DFT results

- a-SiO$_2$ with a surface OH coverage of 4.1 per nm², reaction [C4H10O2Si]H* + Ru(EtCp)2 → [C4H10O2Si]Ru(EtCp)* + EtCpH (Ru(EtCp)2 = bis(ethylcyclopentadienyl)ruthenium) at a full inhibitor layer of butyltrihydroxysilane (bound by Si(nBu)(OH)3 + H* → SiC4H11O2* + H2O; 2.8 per nm²), at a gas pressure of 10 Pa, in a 1.45 nm² simulation cell: transition-state theory on HSE06-D3(BJ)//r²SCAN+rVV10 (remark: not checked against measurements; one patch of a glass that a learned potential made; the slab has a lower form; with estimated vibrations) log10 of the net rate per site in s⁻¹, ignoring competing reactions (150 °C) -19.6, log10 of the net rate per site in s⁻¹, ignoring competing reactions (250 °C) -16.5
- a-HfO$_2$ with a surface OH coverage of 6.7 per nm², reaction O-[C6H12BO2]* + HfCl4 → O-HfCl3* + [C6H12BO2]Cl at a full inhibitor layer of pinacolborane (bound by HBpin + H* → BC6H12O2* + H2; 3.3 per nm²), less one molecule per cell,, at a gas pressure of 10 Pa, in a 1.19 nm² simulation cell: transition-state theory on HSE06-D3(BJ)//r²SCAN+rVV10 (remark: not checked against measurements; one patch of a glass that a learned potential made; with estimated vibrations) log10 of the net rate per site in s⁻¹, ignoring competing reactions (150 °C) -5.9, log10 of the net rate per site in s⁻¹, ignoring competing reactions (250 °C) -4.9, log10 of the net rate per site in s⁻¹, ignoring competing reactions (350 °C) -4.2
- clean Cu(111), reaction Ru(EtCp)2 → Ru(EtCp)* + EtCp* (Ru(EtCp)2 = bis(ethylcyclopentadienyl)ruthenium) at a full inhibitor layer of butyltrihydroxysilane (bound by Si(nBu)(OH)3 → SiC4H11O3* + ½ H2; 5.4 per nm²), less one molecule per cell,, at a gas pressure of 10 Pa, in a 1.48 nm² simulation cell: transition-state theory on r²SCAN+rVV10 (remark: not checked against measurements; a surface atom is drawn up, over an unknown barrier; from a constrained structure, not a true saddle; the final products' energy is unknown; the inhibitors move aside, over an unknown barrier; the reference layer relaxed to a lower form; with estimated vibrations) log10 of the net rate per site in s⁻¹, ignoring competing reactions (150 °C) -43.0, log10 of the net rate per site in s⁻¹, ignoring competing reactions (250 °C) -34.9, log10 of the net rate per site in s⁻¹, ignoring competing reactions (350 °C) -29.4
- NH-functionalized TiN(111) with all sites of the next N plane taken by NH, reaction N-H* + Ru(dmbd)(CO)3 → N-Ru(CO)3(dmbd·H)* (Ru(dmbd)(CO)3 = tricarbonyl(2,3-dimethylbutadiene)ruthenium), at a gas pressure of 10 Pa, in a 0.93 nm² simulation cell: transition-state theory on r²SCAN+rVV10 (remark: this method missed its lab check on sticking probabilities; a structure isn't fully relaxed; crowded by its periodic images; the path was followed in a higher electronic state; the product can fall back, so it assumes a further step that takes 1 s; with estimated vibrations) log10 of the net rate per site in s⁻¹, ignoring competing reactions (150 °C) -19.2, log10 of the net rate per site in s⁻¹, ignoring competing reactions (250 °C) -18.0, log10 of the net rate per site in s⁻¹, ignoring competing reactions (350 °C) -17.2, log10 of the net rate per site in s⁻¹, ignoring competing reactions (450 °C) -16.5
- clean W(110), reaction WF6 → WF5* + F* at a full inhibitor layer of butanethiol (bound by BuSH → C4H9S* + ½ H2; 6.1 per nm²), less one molecule per cell,, at a gas pressure of 10 Pa, in a 1.48 nm² simulation cell: transition-state theory on rev-vdW-DF2//r²SCAN+rVV10 (remark: not checked against measurements; a lower path may exist; from a constrained structure, not a true saddle; the inhibitors move aside, over an unknown barrier; the product can fall back, so it assumes a further step that takes 1 s; the reference layer relaxed to a lower form; the top may be a constrained point on the way into the layer; with estimated vibrations) log10 of the net rate per site in s⁻¹, ignoring competing reactions (250 °C) 3.2, log10 of the net rate per site in s⁻¹, ignoring competing reactions (400 °C) 1.1, log10 of the net rate per site in s⁻¹, ignoring competing reactions (550 °C) -1.4
- Ru(0001) precovered with one monolayer of H in threefold fcc hollows, reaction Ru(tmm)(CO)3 → Ru(CO)3* + tmm* (Ru(tmm)(CO)3 = tricarbonyl(trimethylenemethane)ruthenium), at a gas pressure of 10 Pa, in a 1.01 nm² simulation cell: transition-state theory on rev-vdW-DF2//r²SCAN+rVV10 (remark: this method missed its lab check on sticking probabilities; another reaction may be faster; the product can fall back, so it assumes a further step that takes 1 s; the saddle may be that of another motion; with estimated vibrations) log10 of the net rate per site in s⁻¹, ignoring competing reactions (150 °C) -22.0, log10 of the net rate per site in s⁻¹, ignoring competing reactions (250 °C) -20.5, log10 of the net rate per site in s⁻¹, ignoring competing reactions (350 °C) -19.4, log10 of the net rate per site in s⁻¹, ignoring competing reactions (450 °C) -18.6